* Ba2AlPaO6 (space group #225): r2SCAN mean Bader basin volume (Ba) 21.7 Å³, mean Bader basin volume (Al) 3.4 Å³, mean Bader basin volume (Pa) 14.8 Å³, mean Bader basin volume (O) 13.3 Å³